DFT results

| Compound | Symmetry | Theory | Theoretical band gap [eV] |
|---|---|---|---|
| trigonal Rb3Te2Se | P3 | revTPSS | 0.78 |